crystal & symmetry & system & functional & remark & result \\
\hline
YCuSe2 & P3m1 & (11-20) surface, 6.1 Å film & N12-SX & - & VBM depth below vacuum 5.00 eV \\
monoclinic magnesium cadmium zinc sulfide (Mg$_3$Cd$_2$Zn$_3$S$_8$) & Pm & antimony replacing magnesium (site 3 of 3), 1 in 6 & SOGGA & doubtful: it includes the strain energy of another functional's geometry & ΔE$_{sub}$ 4.20 eV \\
indium manganese iodide (InMnI$_3$) & - & (110) slab, about 8 Å thick (on the ordered crystal's own axes), with Cl for the outermost I & HSE12 & - & conduction band minimum below the vacuum level 3.08 eV \\
tetragonal intermetallic YAgIn$_5$ & P4/mmm & - & PET-OMAD-S (machine-learned potential) & - & elastic tensor component C$_{44}$ 15.36 GPa; Poisson's ratio (Hill) 0.376 \\